{"formula": "ordered Hf₀.₂₅Zr₀.₇₅Co₂", "sg": "R3m", "xc": "r2SCAN", "density of states at the Fermi level with spin-orbit coupling [per eV per atom]": 0.57, "cohesive energy including spin-orbit coupling [eV atom⁻¹]": 5.22}
{"formula": "Ag2Au2Ge", "sg": "C2/m", "xc": "r2SCAN", "density of states at the Fermi level with spin-orbit coupling [per eV per atom]": 0.27}
{"formula": "AlRh₅Hf₂", "sg": "Pbam", "xc": "r2SCAN", "density of states at the Fermi level with spin-orbit coupling [per eV per atom]": 0.54, "cohesive energy including spin-orbit coupling [eV atom⁻¹]": 6.25}
{"formula": "Au₂GeTe₃", "sg": "Imm2", "xc": "r2SCAN+rVV10", "density of states at the Fermi level with spin-orbit coupling [per eV per atom]": 0.23}